With DFT-LDA, we obtain for the (10$\bar{1}$0) surface plane of Mg$_3$Sc$_3$Pd$_2$Au [P$\bar{6}$2m, #189] (18.7 Å thick film) a density of states N(E) averaged over approximately E$_F$ ± 0.2 eV of 0.877 states/eV per atom.

With HSE06 hybrid DFT, we obtain for ZrMoO$_4$ [I4$_1$/amd, #141] a reciprocal of the direction-averaged inverse hole effective mass of 2.135 m_0.

With r2SCAN+SOC, we obtain for a neutral sulfur-site vacancy (next to 1 Mo and 2 W) in W$_2$TiMoS$_8$ [Pmm2, #25] (pure-element reservoirs, 24-atom supercell) (remark: doubtful: it includes the strain energy of another functional's geometry) a formation energy E$_f$ of 3.4 eV.

With r2SCAN+SOC, we obtain for CsK$_2$Cl$_3$ [Immm, #71] (remark: doubtful: it includes the strain energy of another functional's geometry) an E$_{form}$ of -2.2 eV per atom.

With DFT (PBEsol), we obtain for dibarium nitride [R$\bar{3}$m, #166] a density of states N(E) averaged over approximately E$_F$ ± 0.2 eV of 0.666 states/eV per atom and a mean Fermi speed of 2.782 10⁵ m/s.

Calculations on the (110) surface of HfZrMoZn [F-43m] (4.7 Å film) with HSEsol+SOC yield a density of states N(E) averaged over approximately E$_F$ ± 0.2 eV of 0.859 states/eV per atom.

Calculations on a magnesium atom occupying a niobium lattice site in C15 NbCr$_2$ [Fd$\bar{3}$m, #227] (1/8 substitution) with MACE-MPA-0 (machine-learned potential) yield a ΔE$_{sub}$ of 0.9 eV.

With r2SCAN meta-GGA, we obtain for I substituting for Te (site 1 of 3) in Hg6SSe2Te3 [P1] (1 in 9) a cell parameter a of 4.512 Å, a unit-cell parameter b of 8.980 Å, a c lattice constant of 10.04 Å, a mean dopant–neighbour distance over the 4 closest atoms of 3.153 Å and a relative change in volume per atom of 1.343 %.

With DFT (PBEsol), we obtain for a sulfur atom occupying a tellurium lattice site (site 1 of 3) in HgZn$_4$Te$_5$ [I$\bar{4}$m2, #119] (1/25 substitution) a ΔE$_{sub}$ of -0.5 eV.

Calculations on the (001) surface plane of Zr$_2$InN [Cmcm, #63] (9.2 Å thick film) with HSE06 hybrid DFT yield a calculated band-gap energy of 0.0 eV.

With r2SCAN meta-GGA, we obtain for Cu$_2$HgSiS$_4$ [I$\bar{4}$2m, #121] (remark: without LO-TO splitting) an ω$_{max}$(Γ) of 504 cm-1.

With PET-MAD-S 1.6 (machine-learned potential), we obtain for a neutral zirconium-site vacancy (site 1 of 2) in Hf$_3$Zr$_4$N$_7$ [R3, #146] (pure-element reservoirs, 28-atom supercell) a formation energy E$_f$ of 2.1 eV.

Calculations on PtPd$_5$ [C2/m, #12] with DFT (PBEsol) yield a lowest zone-centre optic mode frequency (negative when imaginary) of 110.8 cm-1.

Calculations on the (11$\bar{2}$0) surface plane of CaNbB$_4$ [P6/mmm, #191] (9.3 Å thick film) with DFT-LDA yield a density of states N(E) averaged over approximately E$_F$ ± 0.2 eV of 0.399 states/eV per atom.

Calculations on a neutral titanium antisite on the aluminum site (site 1 of 3) in TiCu$_2$Al$_3$ [Pm, #6] (pure-element reservoirs, 24-atom supercell) with PET-MAD-S 1.6 (machine-learned potential) yield a formation energy E$_f$ of 0.2 eV.

With r2SCAN+D3(BJ), we obtain for the (100) surface plane of ScPd$_7$As$_2$ [I4/mmm, #139] (6.0 Å thick film) (remark: doubtful: it includes the strain energy of another functional's geometry) a surface energy σ of 1.7 J/m^2.

Calculations on a sodium atom occupying a lanthanum lattice site (site 1 of 2) in La$_2$W$_2$O$_9$ [P$\bar{1}$, #2] (1/4 substitution) with r2SCAN meta-GGA yield a net μ$_{spin}$ per cell of 0.000 μB and a largest atomic spin magnetic moment of 0.585 μB.

Calculations on a (110) thin film of FeCoZn (~10 Å thick, outermost Co replaced by Rh) with DFT (PBEsol) yield a ⟨d$_{NN}$⟩ of 2.404 Å, a distance between the outermost atomic planes of 8.675 Å and a first-neighbor distance from a substitutional site to the film's host atoms of 2.437 Å.

With MACE-MPA-0 (machine-learned potential), we obtain for In$_4$AlN$_5$ [I$\bar{4}$m2, #119] (remark: without LO-TO splitting) an ω$_{max}$(Γ) of 642 cm-1.

With r2SCAN meta-GGA, we obtain for YOs$_3$B$_2$ [P6/mmm, #191] a density of states N(E) averaged over approximately E$_F$ ± 0.4 eV of 0.575 states/eV per atom.

With HSE06 hybrid DFT, we obtain for a neutral vanadium antisite on the copper site in AgCu$_3$V$_4$O$_{12}$ [Im$\bar{3}$, #204] (40-atom supercell) a net μ$_{spin}$ per cell of 4 μB and a largest atomic spin magnetic moment of 0.951 μB.

With DFT (PBEsol), we obtain for the (100) surface of TiMnO4 [I-4m2] (7.4 Å film) a largest atomic spin magnetic moment of 2.305 μB.

Calculations on a calcium atom occupying an yttrium lattice site in YScO$_4$ [Cm, #8] (1/4 substitution) with DFT (PBEsol) yield a net μ$_{spin}$ per cell of 1 μB and a largest atomic spin magnetic moment of 0.105 μB.

Calculations on the (11$\bar{2}$0) surface plane of TiSiC$_2$ [P3m1, #156] (9.7 Å thick film) with DFT-LDA yield an electron affinity of 3.6 eV.